Calculated properties

Within DFT-r2SCAN, Y2BiSbO8 [Cmmm] is found to have a formation energy of -2.40 eV per atom.
Within DFT-PBEsol, Ag5In [P-62m] is found to have a formation energy of -0.05 eV per atom.
Within PET-MAD-S 1.6 (machine-learned potential), GaAl3N3P [Cm] (remark: without LO-TO splitting) is found to have a highest zone-center phonon frequency of 675 cm⁻¹.
Within optB88-vdW, Ca2CoO3 [P-3m1] (same cell size and shape as Ca2MnO3) is found to have a net magnetic moment of 0.50 μB per atom.
TiMo2Cr [P4/mmm] was studied in DFT-HSE06 (remark: without LO-TO splitting), where its highest zone-center phonon frequency equals 322 cm⁻¹.
BaPdF6 [Fm-3m] was studied in DFT-HSE06, where its volume equals 22.3 Å³ per atom.
Within SevenNet-l3i5 (machine-learned potential), TaNbCo3Ni [R3m] is found to have a lowest optical phonon at the zone centre (negative if imaginary) of 64.67 cm⁻¹.
Pd5AuIn2 [I4/mmm] was studied in DFT-PBEsol, where its formation energy equals -0.45 eV per atom.
Na2AcBiSe4 [P2/m] was studied in DFT-PBEsol, where its static dielectric constant equals 32.2.
CaC4Se4 [I41/amd] was studied in r2SCAN+D3(BJ), where its volume equals 26.7 Å³ per atom.
Within DFT-PBEsol, NiAuSn [I4/mmm] (uniaxial strain ε = -0.75% along [100]) is found to have a volume of 16.9 Å³ per atom.
Ag4O3 [I4_1/amd] (same cell size and shape as Cu4O3) was studied in MACE-MPA-0 (machine-learned potential), where its lowest optical phonon at the zone centre (negative if imaginary) equals -91.33 cm⁻¹.
Within PET-OMAD-S (machine-learned potential), Mg3CdS4 [P-43m] is found to have a mean lattice thermal conductivity at 300 K of 8.302 W/(m K) and a mean lattice thermal conductivity at 300 K with a single isotope of each element of 8.521 W/(m K).
LiCa2AgBr6 [R3] (uniaxially strained by +4.5% along [1-100], zero transverse strain) was studied in DFT-r2SCAN, where its energy relative to the unstrained cell equals 6.706 meV/atom and its uniaxial stress, positive in tension equals 1.587 GPa.
Within DFT-PBEsol, NiAl3 [Cmcm] is found to have a density of states within about 0.2 eV of the Fermi level of 0.279 states/eV per atom.
Cr5S4 [I4/m] was studied in PBEsol+DMFT (remark: not the ground state), where its largest lasting moment of a d shell in the paramagnet equals 4.051 μB and its largest instantaneous moment of a d shell equals 4.176 μB.